Simulation summary

* ZrTiIr [C2/m], Hf substituting for Zr, 1 in 12: HSE12 DOS within ~0.4 eV of E_F 0.493 states/eV per atom
* ReO3-type CaZrF6, (110) slab, 12.0 Å slab: PBEsol electron affinity (EA) 3.01 eV